Within PBEsol, ZnCu2RuY4 [R-3m] (remark: without LO-TO splitting) is found to have a highest-frequency Γ mode without LO–TO splitting of 175 cm⁻¹. NiFe2Mn [R-3m] was studied in r2SCAN (remark: doubtful; without LO-TO splitting), where its highest-frequency Γ mode without LO–TO splitting equals 282 cm⁻¹. LaIrGe [P63/mmc] was studied in PET-OMAD-S (machine-learned potential) (remark: without LO-TO splitting), where its highest-frequency Γ mode without LO–TO splitting equals 219 cm⁻¹. CoPdAg2F6 [P-1] was studied in r2SCAN (remark: without LO-TO splitting), where its highest-frequency Γ mode without LO–TO splitting equals 537 cm⁻¹.